- orthorhombic TmRuSi (thulium ruthenium silicide) [No. 62], (101) face: PET-MAD, on structures that it relaxed and DFT didn't (remark: on (101), with the saddle 0.94 eV below the gas) barrier to splitting gaseous H2O by a learned potential, which relaxed the structures 0.00 eV
- monoclinic HfCo₃Si₂ (hafnium cobalt silicide) [No. 12], (113̄) face: PET-MAD, on structures that it relaxed and DFT didn't (remark: on (11−3), with the saddle 0.68 eV below the gas) barrier to splitting gaseous H2O by a learned potential, which relaxed the structures 0.00 eV
- orthorhombic TiNb₃C₄ (titanium niobium carbide) [No. 65], (201) face: PET-MAD, on structures that it relaxed and DFT didn't (remark: on (201), O next to Ti, H to C and Ti) barrier to splitting gaseous H2O by a learned potential, which relaxed the structures 0.06 eV, barrier to splitting adsorbed H2O by a learned potential, which relaxed the structures 0.67 eV, transition-state energy for splitting H2O by a learned potential, which relaxed the structures 0.06 eV
- Li2HfN2 [P-3m1], (0001) surface: PET-MAD, on structures that it relaxed and DFT didn't (remark: on (0001)) barrier to splitting gaseous H2O by a learned potential, which relaxed the structures 0.00 eV
- Hf3Co8Ga [R-3m], (0001) surface: PET-MAD, on structures that it relaxed and DFT didn't (remark: on (0001), with the saddle 0.94 eV below the gas) barrier to splitting gaseous H2O by a learned potential, which relaxed the structures 0.00 eV
- orthorhombic TiTa₂C₃ (titanium tantalum carbide) [No. 71], (103) face: PET-MAD, on structures that it relaxed and DFT didn't (remark: on (103), with the saddle 0.10 eV below the gas) barrier to splitting gaseous H2O by a learned potential, which relaxed the structures 0.00 eV